fluorinated bixbyite In2O3(111), F areal density 3.4 × 10¹⁴ cm⁻², reaction In* + 3 F* + 2 HNMe2(g) → In vacancy + InF(NMe2)2(g) + 2 HF(g) at a top In atom (originally bonded to 3 O and 3 F), lateral cell area of 1.78 nm² by HSE06-D3(BJ)//r²SCAN+rVV10 (remark: r2SCAN+rVV10 missed its lab check on which materials etch) → overall reaction energy per atom removed 7.01 eV
InF3(01-12), reaction In* + 3 F* + H2(g) → In vacancy + InHF2(g) + HF(g) at a top In atom (originally bonded to 6 F), lateral cell area of 1.17 nm² by RPBE//r²SCAN+rVV10 (remark: r2SCAN+rVV10 missed its lab check on which materials etch) → overall reaction energy per atom removed 3.37 eV
periodic bulk crystal of ScF3 [Pm-3m], etch reaction ScF3(s) + TMEDA(g) → ScF3(TMEDA)(g) (TMEDA = tetramethylethylenediamine) by RPBE//r²SCAN+rVV10 (remark: only r2SCAN+rVV10 has a lab check's verdict) → overall reaction energy per atom removed 0.98 eV
LaF3(0001), reaction La* + 3 F* + Al(CH3)3(g) → La vacancy + LaF2(CH3)(g) + AlF(CH3)2(g) at a top La atom (originally bonded to 9 F), lateral cell area of 1.33 nm² by ωB97M-V//r²SCAN+rVV10 (remark: r2SCAN+rVV10 missed its lab check on which materials etch) → overall reaction energy per atom removed 7.23 eV